Computed values

HSE03 run on AlIr2Zn [P4/mmm] (remark: without LO-TO splitting) finished: ω_max(Γ) = 370 1/cm
hybrid DFT (HSE06) run on Si3Sn2 [C2/m] finished: theoretical E_gap = 0.7 eV